We ran PBEsol ΔSCF on r2SCAN geometries on As on Ga's site in zinc-blende GaAs (space group F-43m) (charge 0, atom: As with 4 As at 2.57 to 2.61 Å, part of the defect) (remark: such values missed their lab check; one k-point can split like atoms by about 0.3 eV; less sure, as charge may have moved towards the hole) and found that its As 3d core-level binding energy shift from the defect-free crystal is 0.66 eV.